When Y$_{2}$Au$_{2}$Si$_{3}$ (Cmcm) is calculated with DFT-r2SCAN, the atomic volume is 19.0 Å^3/atom.
When La$_{4}$Rh$_{3}$Si (Pmm2) is calculated with DFT-r2SCAN, the single-crystal elastic constant C11 is 103 GPa, the single-crystal elastic constant C12 is 56.3 GPa, the single-crystal elastic constant C13 is 70.8 GPa, the single-crystal elastic constant C22 is 96.1 GPa, the single-crystal elastic constant C23 is 64.7 GPa and the single-crystal elastic constant C33 is 71.9 GPa.
When ZrPO$_{4}$ (Cm) is calculated with DFT-r2SCAN, the zirconium 4d occupation number per atom is 1.8, the occupied Zr 4d band center relative to the valence band maximum is -4.24 eV, the phosphorus 3p occupation number per atom is 1.4, the occupied P 3p band center relative to the valence band maximum is -4.81 eV, the oxygen 2p occupation number per atom is 5.0 and the occupied O 2p band center relative to the valence band maximum is -3.72 eV.
We ran DFT-r2SCAN on LiCaAlF$_{6}$ (P-31c) and found that its mean Bader charge on lithium atoms is 0.92 e, its mean Bader charge on calcium atoms is 1.72 e, its mean Bader charge on aluminum atoms is 2.64 e and its mean Bader charge on fluorine atoms is -0.88 e.
When Ni5GaBi (P4/mmm) is calculated with DFT-HSE06, the theoretical energy gap is 0.00 eV.
When ZrMn$_{6}$Fe$_{6}$ (Cm) is calculated with DFT-r2SCAN, the bulk modulus B is 114 GPa.
We ran DFT-r2SCAN on CaNiCuGa$_{2}$ (I-4m2) and found that its C$_{abs}$/V of a small sphere in water (400–700 nm) is 27 μm²/μm³ and its C$_{abs}$/V of a small sphere in water (700–1350 nm) is 5.5 μm²/μm³.
When Nb$_{5}$Rh (Cmmm) is calculated with DFT-r2SCAN, the principal component of the electric field gradient at the rhodium site is 4.66 ×10²¹ V/m² and the Rh-site field-gradient asymmetry parameter is 0.95.